Task: estimate the transition-state theory on rev-vdW-DF2//r2SCAN+rVV10 result for HfCl4 adsorbed on chlorine-functionalized SiO2(101) in the α-cristobalite phase with 4.9 Cl per nm² (surface cell area 1.63 nm², p = 10 Pa) (remark: not checked against measurements).
Answer: base-10 logarithm of the equilibrium fractional coverage of the intact adsorbate at 250 °C, without reactions -10.7